Formula & Space group & Case & Method & Remark & Result \\
\hline
Cd4CF4 & I4/mmm & - & GGA-PBE & - & enthalpy of formation -1.16 eV/atom \\
Sb2SeTe2 & - & 2D sheet, +0.75% uniaxial strain along a shortest lattice vector & r2SCAN meta-GGA & doubtful & hole effective mass m_h* harmonically averaged over directions 0.508 m0 \\
HfZrTi2N4 & Pmmm & - & DFT-LDA & - & enthalpy of formation -2.35 eV/atom \\
Mn2ZrTiO6 & R3 & - & GGA-PBEsol & not the ground state & largest local magnetic moment (spin contribution) 3.945 Bohr magnetons \\